Computed values

[HSE06] AlN, defect pair of carbon on the nitrogen site and a vacant nitrogen site, charge -1, spin 1/2, about Cs symmetry, nucleus: N with 4 Al at 1.87 to 1.90 Å, 1.9 Å from the atom with the most spin, mean of 2 alike: ¹⁴N HFC principal value Aii (lowest in magnitude) = 13.6 MHz, nitrogen-14 hyperfine interaction tensor eigenvalue with the middle absolute value = 13.8 MHz, A(¹⁴N) principal value (largest in magnitude) = 18.3 MHz, core polarisation term of the ¹⁴N isotropic HFCC = -1.13 MHz
[HSE06] beta-Si3N4, interstitial iron atom, charge 0, spin 1, about S6 symmetry, nucleus: N with 3 Si at 1.73 Å, 3.3 Å from the atom with the most spin, mean of 6 alike: ¹⁴N HFC principal value Aii (lowest in magnitude) = -1.83 MHz, nitrogen-14 hyperfine interaction tensor eigenvalue with the middle absolute value = -2.13 MHz, A(¹⁴N) principal value (largest in magnitude) = -2.16 MHz, core polarisation term of the ¹⁴N isotropic HFCC = 0.04 MHz
[HSE06] Si2N2O (Cmc21), B on Si's site next to interstitial H, charge +1, spin 1/2, about C1 symmetry, nucleus: N with 1 B at 1.52 Å and 2 Si at 1.73 to 1.74 Å, 2.57 Å from the atom with the most spin: ¹⁴N HFC principal value Aii (lowest in magnitude) = -0.54 MHz, nitrogen-14 hyperfine interaction tensor eigenvalue with the middle absolute value = -0.85 MHz, A(¹⁴N) principal value (largest in magnitude) = 11.9 MHz, core polarisation term of the ¹⁴N isotropic HFCC = -4.14 MHz
[HSE06] GaN, vacant gallium site, charge -2, spin 1/2, about Cs symmetry, nucleus: N with 3 Ga at 1.84 to 1.85 Å, 3.53 Å from the atom with the most spin, mean of 3 alike: ¹⁴N HFC principal value Aii (lowest in magnitude) = 1.01 MHz, nitrogen-14 hyperfine interaction tensor eigenvalue with the middle absolute value = 1.02 MHz, A(¹⁴N) principal value (largest in magnitude) = 4.33 MHz, core polarisation term of the ¹⁴N isotropic HFCC = -1.01 MHz